First-principles data

## amorphous InGaZnO4, O atom (bonded to 1 In and 3 Zn; 2.63 Å from the defect) at interstitial H (charge -1; as H on metal; nearest metals In at 1.9 Å, Zn at 2.1 Å, Ga at 2.1 Å, Zn at 2.3 Å and In at 3.1 Å)
r2SCAN meta-GGA results
remark: such values missed their lab check; a learned potential made the glass; usually not the lowest form at this charge
electric quadrupole coupling constant C_Q of the O-17 nucleus: -2.39 MHz
asymmetry η_Q of the quadrupole coupling tensor: 0.76

## amorphous indium-zinc oxide (1:5 In:Zn), O atom (bonded to 4 Zn; 3.27 Å from the defect) at interstitial H (charge -1; as H on metal; nearest metals Zn at 1.6 Å, In at 2.1 Å, Zn at 2.6 Å, Zn at 3.2 Å and Zn at 3.2 Å)
HSE06 on r2SCAN geometries results
remark: such values missed their lab check; a learned potential made the glass; usually not the lowest form at this charge
electric quadrupole coupling constant C_Q of the O-17 nucleus: -2.36 MHz

## In-Ga-Zn oxide (amorphous, 1:3:6 metal atomic ratio), O atom (bonded to 1 In, 1 Ga and 1 Zn; 3.08 Å from the defect) at an O vacancy holding one H (charge +1; as H on metal; the missing O was bonded to 1 In, 1 Ga and 2 Zn; nearest metals Ga at 1.9 Å, Zn at 2.0 Å, Zn at 2.4 Å, In at 2.8 Å and Zn at 3.6 Å)
HSE06 on r2SCAN geometries results
remark: such values missed their lab check; a learned potential made the glass
electric quadrupole coupling constant C_Q of the O-17 nucleus: 4.61 MHz

## In-Ga-Zn oxide (amorphous, 3:1:2 metal atomic ratio), O atom (bonded to 1 In, 1 Ga and 1 Zn; to 1 In, 2 Ga and 1 Zn without the defect; 2.74 Å from the defect) at an O vacancy (charge +2; the missing O was bonded to 2 In and 1 Zn; nearest metals Zn at 2.0 Å, In at 2.3 Å, In at 2.6 Å, Ga at 3.2 Å and Zn at 3.3 Å)
LAK on r2SCAN geometries results
remark: such values missed their lab check; a learned potential made the glass
electric quadrupole coupling constant C_Q of the O-17 nucleus: 3.87 MHz

## amorphous indium-gallium oxide (1:5 In:Ga), O atom (bonded to 2 In and 2 Ga; 2.47 Å from the defect) at an O vacancy holding two H (charge 0; as two H on metals; the missing O was bonded to 1 In and 3 Ga; nearest metals Ga at 2.1 Å, Ga at 2.1 Å, In at 2.3 Å, Ga at 2.8 Å and In at 3.5 Å)
HSE06 on r2SCAN geometries results
remark: such values missed their lab check; a learned potential made the glass
electric quadrupole coupling constant C_Q of the O-17 nucleus: -3.44 MHz

## In-Ga-Zn oxide (amorphous, 2:2:1 metal atomic ratio), O atom (bonded to 2 In and 1 Zn at 1.89 to 2.12 Å), non-defective cell, melt-quench realization 3
r2SCAN with semicore states results
remark: such values missed their lab check; a learned potential made the glass
electric quadrupole coupling constant C_Q of the O-17 nucleus: 5.00 MHz

## In-Ga-Zn oxide (amorphous, 10:1:1 metal atomic ratio), O atom (bonded to 3 In; 3.07 Å from the defect) at an O vacancy holding one H (charge -1; as H on metal; the missing O was bonded to 4 In; nearest metals In at 2.2 Å, In at 2.4 Å, In at 2.5 Å, In at 2.6 Å and In at 2.6 Å)
r2SCAN meta-GGA results
remark: such values missed their lab check; a learned potential made the glass; it may ionize in a larger cell; metals trap two of the electrons, and in HSE06 such forms are almost never as stable as charge +1
electric quadrupole coupling constant C_Q of the O-17 nucleus: 4.80 MHz
asymmetry η_Q of the quadrupole coupling tensor: 0.34

## In-Ga-Zn oxide (amorphous, 5:1:6 metal atomic ratio), O atom (bonded to 2 In and 2 Zn; 3.75 Å from the defect) at an O vacancy (charge +2; the missing O was bonded to 2 In and 2 Zn; nearest metals Zn at 2.0 Å, Zn at 2.4 Å, In at 2.4 Å, In at 2.7 Å and Zn at 3.0 Å)
HSE06 on r2SCAN geometries results
remark: such values missed their lab check; a learned potential made the glass
electric quadrupole coupling constant C_Q of the O-17 nucleus: 3.01 MHz

## In-Ga-Zn oxide (amorphous, 1:3:2 metal atomic ratio), O atom (neighbours Ga at 1.87 Å (which has 4 O), Ga at 1.89 Å (4 O), Zn at 2.10 Å (4 O); 2.52 Å from the defect) at an O vacancy holding one H (charge -1; as H on metal; the missing O was bonded to 2 Ga and 1 Zn; nearest metals Zn at 1.2 Å, Ga at 1.8 Å, Ga at 2.2 Å, Zn at 3.1 Å and Zn at 3.6 Å)
HSE06 on r2SCAN geometries results
remark: such values missed their lab check; a learned potential made the glass; metals trap two of the electrons, and in HSE06 such forms are almost never as stable as charge +1; includes a lasting rearrangement of the glass
electric quadrupole coupling constant C_Q of the O-17 nucleus: 6.49 MHz
asymmetry η_Q of the quadrupole coupling tensor: 0.71

## amorphous In-Ga-Zn oxide (In:Ga:Zn = 4:2:3), O atom (bonded to 2 In and 2 Zn; 2.40 Å from the defect) at an O vacancy (charge +2; the missing O was bonded to 2 In, 1 Ga and 1 Zn; nearest metals Ga at 2.1 Å, In at 2.4 Å, In at 2.5 Å, Zn at 2.7 Å and In at 3.0 Å)
r2SCAN meta-GGA results
remark: such values missed their lab check; a learned potential made the glass
electric quadrupole coupling constant C_Q of the O-17 nucleus: -1.94 MHz
asymmetry η_Q of the quadrupole coupling tensor: 0.37

## amorphous gallium-zinc oxide (1:2 Ga:Zn), O atom (bonded to 1 Ga and 2 Zn; 3.03 Å from the defect) at interstitial H (charge -1; as H on metal; nearest metals Zn at 1.6 Å, Zn at 1.8 Å, Zn at 2.8 Å, Zn at 3.2 Å and Ga at 3.3 Å)
HSE06 on r2SCAN geometries results
remark: such values missed their lab check; a learned potential made the glass; usually not the lowest form at this charge; includes a lasting rearrangement of the glass
electric quadrupole coupling constant C_Q of the O-17 nucleus: 5.53 MHz